Computed values

intermetallic Pt3Ag7 (Amm2, No. 38) / MACE-MPA-0 (machine-learned potential) / G_VRH 37.54 GPa / modulus of elasticity (Hill average) 101.4 GPa / polycrystalline Poisson's ratio ν (Hill average) 0.350 / longitudinal sound velocity v_l (polycrystalline) 3.536 km/s / polycrystalline transverse sound velocity 1.698 km/s / Debye temperature from elastic wave velocities 220.7 K
scandium cobalt silicide Sc5Co4Si (P4/mmm, No. 123) / r2SCAN / average volume per atom 16.0 Å³/atom
silver chromium gallium oxide Ag2CrGaO4 (C2/m, No. 12) / r2SCAN0 / calculated band-gap energy 3.55 eV
nickel chromium tin oxide NiCr2SnO6 (R3, No. 146) / AK13 / magnetic moment 0.40 μ_B/atom
intermetallic MnCo (Pm-3m, No. 221) / MS1 / average DOS within approximately ±0.2 eV of the Fermi level 0.692 states/eV per atom / mean magnitude of the group velocity on the Fermi surface 3.839 10⁵ m/s / spin polarization near the Fermi level 79.78 % / largest single-site spin moment (m_max) 3.012 μB
intermetallic CrFe5Cu2 (I4/mmm, No. 139) / r2SCAN (remark: doubtful) / average DOS within approximately ±0.2 eV of the Fermi level 0.690 states/eV per atom / spin polarization near the Fermi level -61.69 % / elastic modulus C11 100.0 GPa / elastic modulus C12 106.2 GPa / elastic modulus C13 102.8 GPa / elastic modulus C33 226.5 GPa
lanthanum yttrium oxide LaYO3 (R-3, No. 148) / SCAN / average volume per atom 15.9 Å³/atom
In3Ga3PAs5 (R3), -1% uniaxial strain along [0001] / r2SCAN / mean transverse normal strain 0.221 %
tin titanium oxide SnTiO4 (Cc, No. 9) / r2SCAN / average Ti-site bond length (4 nearest neighbors) 1.808 Å
Bi2O2Te (I4/mmm, No. 139) / LDA (remark: doubtful: it includes the strain energy of another functional's geometry) / formation energy per atom -1.09 eV per atom
intermetallic Cr2Rh3 (I4/mmm, No. 139) / MACE-MPA-0 (machine-learned potential) (remark: without LO-TO splitting) / highest phonon wavenumber at q = 0 (without LO–TO splitting) 248 cm^-1
ZrNbSi2Sb2 (P4mm, No. 99) / HSE06 / average DOS within approximately ±0.2 eV of the Fermi level 0.206 states/eV per atom
ordered In0.8Al0.2As0.2Sb0.8 (R3m, No. 160) / PET-OMat-S (machine-learned potential) / lowest optical phonon frequency at Γ (imaginary shown as negative) 23.73 cm^-1
palladium gold antimonide PdAuSb4 (P4/mmm, No. 123) / LDA / average volume per atom 24.5 Å³/atom
intermetallic LuNbCo4 (F-43m, No. 216) / PBEsol / average DOS within approximately ±0.2 eV of the Fermi level 1.270 states/eV per atom
PtAgCuAl (Pmmm), +2.25% shear strain between [010] and [100] / r2SCAN / average nearest-neighbor distance 2.610 Å / minimum first-shell distance around Al 2.610 Å / largest Al–ligand distance in the first coordination shell 2.836 Å
manganese cobalt germanide MnCoGe (I4mm, No. 107) / PBEsol / longitudinal sound velocity v_l (polycrystalline) 5.357 km/s / polycrystalline transverse sound velocity 2.649 km/s / Debye temperature from elastic wave velocities 390.9 K
CdClI (P-1, No. 2) / rev-vdW-DF2 / average volume per atom 30.5 Å³/atom
NaCuBi2O2S2 (P-4m2) / N12-SX / calculated minimum vertical band gap 1.911 eV / optical transition energy (median) 5.766 eV
intermetallic HfAuCuIn (F-43m, No. 216), keeping the HfPdCuIn lattice / r2SCAN / average nearest-neighbor distance 2.794 Å / average Au-site bond length (8 nearest neighbors) 2.794 Å
AgCuMgSiSe4 (I-4) / r2SCAN / orientationally averaged effective hole mass (harmonic average) 0.426 m_0 / optical transition energy (median) 5.385 eV
H4Hg2As2BrCl (Pmm2, No. 25) / SCAN+rVV10 (remark: doubtful: it includes the strain energy of another functional's geometry) / formation energy per atom -0.19 eV per atom
Ti3Si4Ge2 (C2, No. 5) / PET-OMAD-S (machine-learned potential) / compression modulus 131 GPa
cobalt palladium silicide Co2PdSi2 (P3m1, No. 156), keeping the Co2NiSi2 lattice / PBEsol / average nearest-neighbor distance 2.278 Å / mean first-shell distance at the Pd site 2.398 Å